According to rev-vdW-DF2 with HSE06 band edges, Re on the Al site in YAl3N4 (space group Cm) (an ordered alloy, on the 2a site with 4 N neighbours at a mean 1.96 Å, with the pure elements as reservoirs) (remark: not checked against measurements) has a formation energy with Fermi level in mid gap of 4.78 eV and a most stable charge with Fermi level in mid gap of 2 e.
At the r2SCAN+rVV10 level, the band of the antisymmetric Hf-N stretch of N bonded to two C and Hf (mixed with the rock of CH3 bonded to N; symmetric N-C stretch of CH3 bonded to N; 2 modes per cell) at the reacting site after the step O-H* + Hf(NMe2)4 → O-Hf(NMe2)3* + HNMe2 on Si0.5Ge0.5(100), with OH on each dimer's Si and H on its Ge, on alternate sides of the row (1.2 nm² cell) (remark: one random arrangement of the alloy; the product may have lower forms) shows a mean length of the stretching bonds of 2.019 Å, a Cartesian force constant between the bond's two atoms (along the bond) of 19.5 eV/Å² and a share of the named motion in the band of 49 %.
At the r2SCAN+rVV10 level, the band of the antisymmetric C-H stretch of CH3 bonded to N (the lower in wavenumber of 2 such; 5 modes per cell) at the reacting site after the step Hf-O-H* + Zr(NMe2)4 → Hf-O-Zr(NMe2)3* + HNMe2 (earlier: HfCl4 binds at O-H and loses Cl as HCl, then H2O replaces the grafted group's Cl with OH, releasing HCl (three times)) on α-cristobalite SiO2(101) with 4.9 single silanols per nm² (1.6 nm² cell) (remark: the product may have lower forms) shows a mean length of the stretching bonds of 1.102 Å and a Cartesian force constant between the bond's two atoms (along the bond) of 27.3 eV/Å².
According to r²SCAN, an In atom (neighbours O at 2.09, 2.26, 2.27, 2.29, 2.31 and 2.34 Å; nearest metal Ga at 3.08 Å; 3.84 Å from the defect) at an O vacancy (charge +2; the missing O was bonded to 2 In and 1 Ga; nearest metals Ga at 1.8 Å, In at 2.0 Å, In at 2.5 Å, In at 3.4 Å and Zn at 3.5 Å) in amorphous 3:1:1 indium-gallium-zinc oxide (remark: not checked against measurements; a learned potential made the glass; includes a lasting rearrangement of the glass; without the cell's charged background, about 0.2 eV higher per unit of positive charge; with the core hole its sign may differ) has an initial-state In 1s binding-energy shift (relative to its element's mean in the defect-free film) of 0.92 eV and an initial-state In 1s binding-energy shift (relative to the same atom without the defect) of 0.47 eV.